Simulation summary

PBE run on hexagonal Mg2Ni, +2.4% isotropic strain within the (11-20) plane finished: density of electronic states g(E) within roughly 0.4 eV on either side of the Fermi level = 0.543 states/eV per atom, energy difference ΔE with respect to the unstrained lattice = 7.590 meV atom⁻¹, average in-plane stress (σ_xx + σ_yy)/2 (tensile > 0) = 2.787 GPa
PBEsol run on Ga3Al3N5Sb (Cm) (remark: doubtful) finished: density of electronic states g(E) within roughly 0.4 eV on either side of the Fermi level = 0.119 states/eV per atom